Calculated properties

Crystal	Case	Theory	Remark	Quadrupole coupling eQVzz/h of ⁷⁵As [MHz]
GaAs	complex formed by Sn substituting for Ga and a vacancy on the Ga sublattice, charge -1, spin 1/2, about C1 symmetry, nucleus: As with 3 Ga at 2.45 to 2.46 Å, with the most spin	DD-PBE0 on HSE06 geometries	probably depends on the cell's size; sensitive to the k-mesh; rough, as it's sensitive to the k-mesh	52.6